| Compound | System | Functional | Remark | Result |
|---|---|---|---|---|
| 180° domain wall on (010) in ferroelectric orthorhombic Pca2_1 ZrO2 with Sc substituted for Zr at the wall | locally Pbca wall with tetragonal-mode reversal but no polar-layer shift, moving with O going through the metal plane, one q = -1 defect per 54 Å² of wall, located at (0, 0, 0) in the non-polar parent cell | HSE06 on r2SCAN+rVV10 geometries | not checked against measurements | barrier for the same area of wall without the defect 0.768 eV |
| Si DB (3 N back-bonds) with P on the Si site, Si3N4 on polar Al0.25Ga0.75N, near-interface | interface 2, Al0.25Ga0.75N (000-1) (N face)/amorphous Si3N4, d = 1.0 Å into the Si3N4 | HSE | one site in one model; the defect moves or rebonds away from this site | net spin moment (charge state +2) 0.00 μB; length of the P atom's shortest bond, to N (charge state +2) 1.647 Å; intrinsic atomic orbital (IAO) charge of the P atom (charge state +2) 1.77 e |